First-principles data

1. gas-phase reaction GaMe(NH2)2 → GaMe(NH2) + NH2: a collision-limit estimate on ωB97M(2)//PBE0-D3(BJ) (remark: not checked against measurements; a structure keeps a stray imaginary mode) log10 k∞ (s⁻¹), upper bound, 200 °C -24.6, log10 k∞ (s⁻¹), upper bound, 300 °C -17.2, log10 k∞ (s⁻¹), upper bound, 400 °C -12.0
2. 4H-SiC, Ga_Si-Oᵢ associate, 4H polytype, charge +1, Cs symmetry, local vibrational mode: the highest of 3, mainly a stretch of C-O: PBEsol at r2SCAN's lattice vibrational frequency in the harmonic approximation 1317 cm^-1
3. Al₇BN₈ (Cm), As_Al defect, an ordered alloy, on the 4b site with 4 N neighbours at a mean 1.90 Å: G0W0@r2SCAN + r2SCAN relaxation energies (remark: the host's gap may be too narrow; a doubtful quasiparticle; not converged with the cell's size; not checked against measurements) (+2/0) level relative to the valence band maximum 3.50 eV
4. free-standing (100) slab of monoclinic (P21/c) HfO₂ with 6 cation layers, 1×2 cell, bare: one-shot HSE06 on r2SCAN+rVV10 orbitals and geometries (remark: this method missed its lab check; the k-mesh can miss a band edge) bulk-referenced ionization potential (average of the two surfaces) 8.67 eV
5. ZnGaInO₄ (P2/m), Zn_Ga defect, Ga and Zn ordered in rows, charge +1, spin 1, about Cs symmetry, nucleus: In with 6 O at 2.16 to 2.23 Å, 4.68 Å from the atom with the most spin: DD-PBE0 on HSE06 geometries e²Qq/h of ¹¹⁵In 195 MHz, ∫(ρ↑ − ρ↓) dV over the atom's Voronoi cell -0.001 electrons
6. reaction Ti(N(CH3)2)2Cl2* + Al(N(CH3)2)2* → Al(N(CH3)2)2Cl* + Ti(N(CH3)2)2Cl* on Al-terminated γ-TiAl(110): rev-vdW-DF2 (remark: close to its periodic image, so may depend on the cell's size) Ti-Cl bond length in the transition state (breaking bond) 3.64 Å, Cl-Al bond length in the transition state (forming bond) 3.49 Å, magnitude of the imaginary vibrational wavenumber at the saddle point, slab kept rigid 71 cm^-1, q_ads(TS), net Bader charge -2.69 e, ZPE difference between transition state and initial state -0.03 eV
7. w-GaN:Sc with Sc at 45.8% of cation sites, stress-free, one quasi-random Ga26Sc22N48 cell: r2SCAN+rVV10 (remark: not checked against measurements) kt^2 18.0 %
8. SiOCH, modeled as methylated amorphous SiO₂ with 2.8 Si-CH₃ and 1.4 OH per nm², reaction O-H* + Si3H8 → O-SiH(SiH3)2* + H2, 1.45 nm² cell: optB88-vdW//r2SCAN+rVV10 (remark: r2SCAN+rVV10 missed its lab check on barriers; one patch of a glass that a learned potential made; the slab may have a lower form) activation barrier relative to the adsorbed state 1.65 eV, energy of the transition state with respect to the separated reactants 0.94 eV